First-principles data

[r2SCAN+U] tetragonal Pu2Rb2O5 (P4/mmm, no. 123): volume = 18.9 Å³ per atom
[r2SCAN meta-GGA] trigonal Pt2MgSrGe2 (P-3m1, no. 164): shear modulus = 37.5 GPa, Young's modulus = 98.8 GPa, Poisson ratio = 0.32, density = 8.93 g/cm³, hydrostatic bulk modulus = 85.9 GPa, universal anisotropy index = 0.78
[r2SCAN meta-GGA] monoclinic NpPb2Ag2O6 (C2/m, no. 12): electron mass (along b) = 5.0 m_e, electron mass (along [10−1]) = 5.0 m_e, electron mass (at 3° from [101]) = 6.5 m_e
[r2SCAN meta-GGA] orthorhombic Rh2PdHgO6 (Cmmm, no. 65): mean interband ε2 from 800 to 2500 nm = 9.0
[r2SCAN+rVV10] Fr2RbBiBr6 (P21/c): mean Bader charge (Fr) = 0.87 e, mean Bader charge (Rb) = 0.84 e, mean Bader charge (Bi) = 1.55 e, mean Bader charge (Br) = -0.69 e
[r2SCAN meta-GGA] orthorhombic In8Au2Pt3 (Cmmm, no. 65): resistivity times mean free path along worst axis = 16.5 ×10⁻¹⁶ Ω m²
[r2SCAN+rVV10] rhombohedral Sn2BaSb2 (R-3m, no. 166): interband ε2 (3 eV) = 23, interband ε2 (5 eV) = 5.5
[r2SCAN meta-GGA] Y5Ge2B8 (P4/mbm): plasma frequency = 2.73 eV, rms Fermi velocity = 3.75 ×10⁵ m/s, resistivity times mean free path = 27.3 ×10⁻¹⁶ Ω m², lowest plasma frequency = 2.42 eV, highest plasma frequency = 2.87 eV, resistivity times mean free path along best axis = 25.6 ×10⁻¹⁶ Ω m²